DFT results

Ag2MoO4 (silver molybdate) [Fd-3m] was studied in PBE+D3 (remark: D3 may have made this false; the highest polar mode's), where its TO phonon frequency at Γ equals 764 cm⁻¹.
Measurements on CeO2 (Fm-3m) find a zone-centre TO phonon of 275 cm⁻¹ (F1u mode). Within rVV10, ceria (CeO2) [Fm-3m] is found to have a TO phonon frequency at Γ of 265 cm⁻¹.
Measurements on PbSe (Fm-3m) find a zone-centre TO phonon of 44 cm⁻¹ (300 K). rock-salt lead selenide was studied in PET-OMAD, harmonic, on a structure that the potential relaxed and DFT didn't, where its TO phonon frequency at Γ equals 50.4 cm⁻¹.
Experiment gives InAs (F-43m) a zone-centre TO phonon of 218 cm⁻¹ (table mostly at 300 K). Within revPBE+D3, zinc-blende indium arsenide [F-43m] is found to have a TO phonon frequency at Γ of 213 cm⁻¹.